{"formula": "hexagonal Al5InCaBa4", "sg": "P-6m2", "xc": "DFT-r2SCAN", "remark": "metallic, and in good metals electrons carry most of the heat", "bulk-to-shear modulus ratio": 1.61, "vl [km s⁻¹]": 3.69, "vt [km s⁻¹]": 2.15, "average speed of sound [km s⁻¹]": 2.39, "Debye temperature θD [K]": 225, "minimum lattice thermal conductivity κ_min [W/m·K]": 0.45}
{"formula": "hexagonal Al3NiY2", "sg": "P63/mmc", "xc": "DFT-r2SCAN", "volume-normalised absorption cross-section of a small spherical particle in water over 400–700 nm [μm²/μm³]": 14, "volume-normalised absorption cross-section of a small spherical particle in water over 700–1350 nm [μm²/μm³]": 6.5}